Computed values

DFT-PBEsol gives orthorhombic CsRbInBr5 in Pmmm (remark: doubtful: the cell and its end members may not have kept one structure) a mixing enthalpy with respect to P4/mmm Cs2InBr5 and P4/mmm Rb2InBr5 of 0.056 meV per atom.